We ran a collision-limit estimate on PBE0-D3(BJ) on the gas-phase reaction AuMe3(C2H4) → AuMe3 + C2H4 (remark: not checked against measurements) and found that its log10 of an upper bound on the high-pressure rate constant in s⁻¹ (200 °C) is 10.4, its log10 of an upper bound on the high-pressure rate constant in s⁻¹ (300 °C) is 11.9 and its log10 of an upper bound on the high-pressure rate constant in s⁻¹ (400 °C) is 12.9.
When GaN (space group #186) (wurtzite, uniaxial tension along [2-1-10], all other stress components relaxed) is calculated with r²SCAN, the Young's modulus (at small strain) is 303 GPa.
When an isolated pair of neutral Zn and In atoms (lowest electronic state found, relative to the separate atoms) is calculated with scalar-relativistic CCSD(T) (remark: not checked against measurements), the interaction energy (2.4 Å apart) is 0.135 eV and the interaction energy (2.6 Å apart) is -0.094 eV.
We ran PBE0-D3(BJ)//ωB97X-D3(BJ) on the gas-phase dissociation n-C3F7OCH3 → CH3OCF2CFCF3 + F (parent molecule: heptafluoropropyl methyl ether) (remark: not checked against measurements) and found that its bond dissociation energy at 0 K is 4.80 eV.
When the γ-line for a rigid shift of 1/6[11-2] on the (111) plane of C (space group #227) (slip between the narrowly spaced planes (glide set), 3% out-of-plane tension, p–V-type work against that constant normal stress counted) is calculated with HSE06 on r²SCAN geometries (remark: not checked against measurements), the unstable stacking fault energy (relaxed only along the normal) is 5992 mJ/m² and the fault energy after the whole slip (relaxed only along the normal) is 140 mJ/m².
When the reaction IrF6* + H* → IrF5* + HF* on Ir(211) is calculated with rev-vdW-DF2 (remark: this method missed its lab check; only an estimate, as no saddle converged), the activation barrier from the separately adsorbed reactants is 1.06 eV.
When wz-AlN with a cation-site Y concentration of 33.3% ((0001) film, biaxial strain ε = +2%, one quasi-random cation arrangement in an Al32Y16N48 cell) is calculated with GGA-PBEsol (remark: not checked against measurements), the lattice constant a is 3.417 Å and the lattice constant c is 5.033 Å.
We ran LAK on r²SCAN geometries on a Ga atom (bonded to 4 O; 3.34 Å from the defect) at an O vacancy holding one H (charge -1; as H on metal; the missing O was bonded to 3 Ga; nearest metals Ga at 1.4 Å, Ga at 1.6 Å, Ga at 2.2 Å, Ga at 3.4 Å and Zn at 3.4 Å) in amorphous Ga-Zn-O with Ga:Zn = 2:1 (remark: such values missed their lab check; a learned potential made the glass; metals trap two of the electrons, and in HSE06 such forms are almost never as stable as charge +1) and found that its quadrupole coupling C_Q of ⁷¹Ga is -24.0 MHz.
We ran r²SCAN + Landauer transport on the boundary in a bicrystal of MnP-type NiSi twinned on (213) (remark: this method missed its lab check on pure metals' clean boundaries) and found that its specific resistance is 2.48 fΩ m², its mean electron reflection probability is 60.0 % and its Landauer conductance per area is 0.2417 ×10¹⁵ S/m².
We ran harmonic transition-state theory on RPBE//rev-vdW-DF2 on the splitting of surface-bound CH3OH into surface-bound CH3O and H on the ruthenium (0001) surface already carrying 1.9 ethylcyclopentadienyl ligands per square nanometer (cell cross-section 1.59 nm^2) and found that its log10 of the forward rate constant in s⁻¹ (200 °C) is 2.0, its log10 of the forward rate constant in s⁻¹ (300 °C) is 3.7, its log10 of the forward rate constant in s⁻¹ (400 °C) is 4.9 and its log10 of the backward rate constant in s⁻¹ (300 °C, per site at unit coverages) is 2.1.
We ran r²SCAN on interstitial tungsten diffusion in ZrN (space group #225) and found that its Bader charge of W (at the transition state) is 0.81 e, its magnetic moment of W (at the transition state) is 0.0 μB, its relaxation volume (at the transition state) is 26.8 Å³, its shortest W-N distance (at the transition state) is 1.86 Å and its shortest W-Zr distance (at the transition state) is 2.38 Å.
We ran rev-vdW-DF2//r²SCAN+rVV10 on the reaction O-SiMe2(NMe2)* + O3 → O-SiMe2(NMeCH2-OOOH)* (oxidant's insertion; following O-H* + SiMe2(NMe2)2 → O-SiMe2(NMe2)* + HNMe2; the grafted Si is bonded to one O of the surface) on α-cristobalite SiO2(101) with 4.9 single silanols per nm² (1.63 nm² cell) (remark: not checked against measurements; the surface has already gained unpaired spins) and found that its adsorption energy before reaction (negative if bound) is -0.37 eV.
We ran LAK on r²SCAN geometries on a Zn atom (bonded to 5 O; 2.94 Å from the defect) at interstitial H (charge +1; as a hydroxyl; nearest metals Zn at 2.2 Å, Zn at 2.3 Å, In at 2.4 Å, Zn at 2.8 Å and In at 2.9 Å) in amorphous In-Zn-O with In:Zn = 1:1 (remark: such values missed their lab check; a learned potential made the glass) and found that its quadrupole coupling C_Q of ⁶⁷Zn is -13.3 MHz.
We ran harmonic transition-state theory on rev-vdW-DF2 on the decomposition of the MoBr adsorbate to Mo and Br adatoms on molybdenum (321) (remark: this method missed its lab check on barriers; no saddle, as the path falls straight to the products) and found that its log10 of the forward rate constant in s⁻¹ (200 °C) is 11.5, its log10 of the forward rate constant in s⁻¹ (300 °C) is 11.6, its log10 of the forward rate constant in s⁻¹ (400 °C) is 11.7 and its log10 of the backward rate constant in s⁻¹ (300 °C, per site at unit coverages) is 11.4.
When the gas-phase dissociative ionization e⁻ + SnMe2(NH2)2 → SnMe(NH2)2 + CH3⁺ + 2 e⁻ is calculated with ωB97M-V//ωB97X-D3(BJ) (remark: not checked against measurements), the thermochemical threshold energy at 0 K is 12.59 eV.
We ran transition-state theory on optB88-vdW//r²SCAN+rVV10 (no better than guessing on published processes) on the initial uptake of bis(tert-butylimido)bis(dimethylamido)molybdenum after the inhibitor pyridine (100 Pa; a layer with a one-molecule gap in each cell wherever it stays) on clean Mo(110) vs. amorphous SiO2 with 4.1 OH/nm² (precursor pressure of 10 Pa) (remark: r2SCAN+rVV10 missed its lab check on sticking probabilities; first steps on ideal surfaces, not a film's selectivity; one patch of a glass that a learned potential made; the limits are for a further step that takes 1 s or no time; the slab has a lower form; this approach missed its lab check on selectivity; uptake on Mo(110) is rough; uptake on SiO2 may be too high) and found that its lower limit of log10 of the uptake rate on Mo(110) over that on SiO2 (150 °C) is -24.7, its lower limit of log10 of the uptake rate on Mo(110) over that on SiO2 (250 °C) is -22.0, its lower limit of log10 of the uptake rate on Mo(110) over that on SiO2 (350 °C) is -21.3, its upper limit of log10 of the uptake rate on Mo(110) over that on SiO2 (150 °C) is -23.4, its upper limit of log10 of the uptake rate on Mo(110) over that on SiO2 (250 °C) is -20.8 and its upper limit of log10 of the uptake rate on Mo(110) over that on SiO2 (350 °C) is -19.1.
We ran PBEsol on rescaled r²SCAN geometries on W (space group #229) (remark: not checked against measurements) and found that its bulk ballistic conductance per area at 300 K (along [100]) is 0.989 ×10¹⁵ S/m².
When (0001)-oriented wurtzite-type Al0.67Sc0.33N between Re(0001) electrodes at zero bias (8 cation planes thick, ordered alloy with zigzag chains of the rarer cation, hcp Re strained to fit the film, abrupt single-domain model, planes counted from the interface that the polarization points away from) is calculated with r²SCAN+rVV10 (remark: not checked against measurements), the density of states at the Fermi level in cation plane 7 is 0.0098 per eV per cation and the density of states at the Fermi level in cation plane 8 is 0.040 per eV per cation.
We ran r²SCAN+rVV10 on adsorption system of GaCl on hydroxylated Al2O3(0001) (α phase), 15.3 bridging OH nm^-2 (molecular adsorbate, areal density 0.73 nm⁻²) (remark: partly dissociated, with a bond stretched by over 18%) and found that its deformation energy of the surface is 0.83 eV, its deformation energy of the adsorbate is 0.59 eV, its interaction energy of the deformed adsorbate and surface is -2.58 eV, its nonlocal dispersion term of the adsorption energy is -0.26 eV, its zero-point energy change on adsorption is 0.02 eV and its highest harmonic wavenumber of the adsorbate is 180 cm-1.
When an O atom (bonded to 1 In, 1 Ga and 1 Zn; to 2 In and 1 Zn without the defect; 2.48 Å from the defect) at an O vacancy holding one H (charge -1; as H on metal; the missing O was bonded to 1 In and 2 Ga; nearest metals Ga at 1.8 Å, In at 2.1 Å, Ga at 2.7 Å, In at 3.2 Å and Zn at 3.3 Å) in amorphous In-Ga-Zn oxide (In:Ga:Zn = 2:1:1) is calculated with HSE06 on r²SCAN geometries (remark: such values missed their lab check; a learned potential made the glass; it may ionize in a larger cell; metals trap two of the electrons, and in HSE06 such forms are almost never as stable as charge +1; includes a lasting rearrangement of the glass), the quadrupole coupling C_Q of ¹⁷O is -3.70 MHz.
We ran r²SCAN on YNiSi (space group #62) (at the r2SCAN equilibrium geometry, lattice constants ordered b < a < c) and found that its ballistic conductance per area (across the (001) plane) is 0.377 ×10¹⁵ S/m², its ballistic conductance per area (across the (100) plane) is 0.374 ×10¹⁵ S/m², its ballistic conductance per area (across the (010) plane) is 0.631 ×10¹⁵ S/m², its ballistic conductance per area (across the (110) plane) is 0.571 ×10¹⁵ S/m², its ballistic conductance per area (across the (101) plane) is 0.378 ×10¹⁵ S/m² and its ballistic conductance per area (across the (011) plane) is 0.591 ×10¹⁵ S/m².
When the second intermediate in the aqueous cleavage of the Si-N bond of SiF3-NH2 (a cluster model of silicon nitride) by HF with H3O⁺ (3 further explicit waters, etchant at 1 mol/L, its parts already together, associative path; at this point: adduct) is calculated with ωB97M-V/SMD//B3LYP-D4, the Si-N Wiberg bond order (bond to the leaving group) is 0.46, the intrinsic atomic orbital charge on the central Si is 2.00 e, the intrinsic atomic orbital charge on the leaving N is -0.77 e and the Si-O Wiberg bond order (new bond) is 0.39.
We ran ωB97M-V//ωB97X-D3(BJ) on GeF3(OH)⁻(g) → GeF3(g) + OH⁻(g) (remark: not checked against measurements) and found that its dissociation energy at 0 K is 3.76 eV.
When the gas-phase reaction Hf(CH3)2Cp2 + SiH(OSiH3)3 → Hf(Si(OSiH3)3)(CH3)Cp2 + CH4 (second reactant: a molecular model of a hydride; surface modeled: silica) is calculated with transition-state theory with Eckart tunneling on r²SCAN-D4//ωB97X-D3(BJ) (remark: not checked against measurements), the log10 of the rate constant in cm³ molecule⁻¹ s⁻¹ (100 °C, high-pressure limit) is -31.6, the log10 of the rate constant in cm³ molecule⁻¹ s⁻¹ (200 °C, high-pressure limit) is -28.6, the log10 of the rate constant in cm³ molecule⁻¹ s⁻¹ (300 °C, high-pressure limit) is -26.6 and the log10 of the rate constant in cm³ molecule⁻¹ s⁻¹ (400 °C, high-pressure limit) is -25.2.